Calculated properties

Calculations on a surface Ir atom (bonded to H and 9 Ir, and to C of the adsorbate; level with the adsorbate-free surface's top heavy atom; one of 2 alike) beside reacted SiMe3(NHSiMe3) (split into C4H13NSi2 (on Ir) and 2 × CH3 (on Ir)) on bare Ir(111) (coverage 0.98 per nm²) with PBEsol ΔSCF on r2SCAN+rVV10 geometries (remark: its lab check passed, but had no case like this; other products may be lower) yield a core-level Ir 4f7/2 binding energy (from the Fermi level, calibrated to one measured line) of 60.83 eV and a core-level Ir 4f7/2 binding-energy shift (relative to the substrate's own line) of 0.02 eV.